Compound & Symmetry & Theory & Shear modulus [GPa] & Modulus of elasticity in tension [GPa] \\
\hline
AuIn$_2$Bi & #164 & r2SCAN+rVV10 & 10 & 29 \\
MgBH$_3$ & #62 & DFT-r2SCAN & 26 & 65 \\
Fe$_2$NiPt & #123 & DFT-r2SCAN & 84 & 221 \\
Sr$_9$Ni$_3$O$_{14}$ & #47 & DFT-r2SCAN & 61 & 156 \\
FeS & P321 & DFT-r2SCAN & 34 & 90 \\
ZnNiFeGaO$_5$ & #6 & r2SCAN+U & 57 & 152 \\
ZnInSnSb$_3$ & #156 & DFT-r2SCAN & 22 & 56 \\
VSI & #11 & r2SCAN+rVV10 & 22 & 53 \\
PaIr$_3$B$_2$ & #191 & DFT-PBEsol & 162 & 411 \\
Nb4Fe7Sn & P-3m1 & DFT-PBEsol & 96 & 250 \\
Al$_2$CS & #164 & r2SCAN+rVV10 & 37 & 91 \\
Li$_2$HgO$_2$ & #166 & DFT-r2SCAN & 22 & 59 \\